DFT-r2SCAN predicts that interstitial nitrogen (Nᵢ) in alpha-quartz SiO₂ (charge +1, atom: Si with 3 O at 1.58 to 1.59 Å and 1 N at 1.88 Å, 1.9 Å from the defect) has a ground-state q_Bader(Si) of 3.19 e and a change in Si Bader charge relative to the perfect crystal of -0.04 e.

r2SCAN on r2SCAN+rVV10 geometries gives a surface Si atom (bonded to N and Si, and to F and Cl of the adsorbate; 0.5 Å above the adsorbate-free surface's top heavy atom) beside reacted ClF3 (split into Cl (on Si) and 3 × F (on Si)) on Si(100)-(2×1), with one NH2 and one H on each dimer, and every NH2 on the same side of the row (coverage 0.85 per nm²) (remark: other products may be lower) a Bader atomic charge q(Si) in the electronic ground state of 2.10 e and an atoms-in-molecules (AIM) charge on Si with the core vacancy present and its charge counted of 1.83 e.